amorphous InGaZnO4 (a-InGaZnO4), O atom (bonded to 2 In and 2 Zn; 3.48 Å from the defect) at interstitial H (charge +1; as a hydroxyl; nearest metals Zn at 2.3 Å, In at 2.5 Å, In at 2.6 Å, Ga at 2.8 Å and Zn at 3.0 Å); r²SCAN (remark: not checked against measurements; a learned potential made the glass; without the cell's charged background, about 0.2 eV higher per unit of positive charge; with the core hole its sign may differ); initial-state contribution to the O 1s binding energy shift from the average over O atoms in the defect-free film: -0.25 eV; initial-state O 1s core-level binding energy shift relative to the same atom in the defect-free structure: 0.14 eV